r2SCAN and HSE06 predicts that Cu2VO7P (Cm, no. 8) has an electronic contribution to the dielectric constant of 3.69, an ε_0 − ε_∞ of 4.55, a refraction index of 1.92, a double refraction of 0.203, a reflectivity below the band gap of 0.099 and an electronic contribution to the polarizability of 14.9 Å³ per formula unit.